With OFR2, we obtain for corundum-type V2O3 (R-3c) (remark: doubtful: it includes the strain energy of another functional's geometry) an E_form of -2.45 eV/atom. In the lab, V2O3 (R-3c) shows a formation enthalpy of -1213 kJ/mol (298 K). With PET-OMat-S (machine-learned potential), we obtain for InGa4AlNAs5 (Cm) (remark: without LO-TO splitting) a top zone-centre optical mode of 507 cm^-1. Calculations on CaYTiPt2 (I-4m2) (on the lattice of CaScTiPt2) with rVV10 yield a DOS near EF (about ±0.2 eV) of 0.789 states/eV per atom. Calculations on Rb₂MnCl₄ (I4/mmm) with PBEsol yield an E_form of -1.65 eV/atom.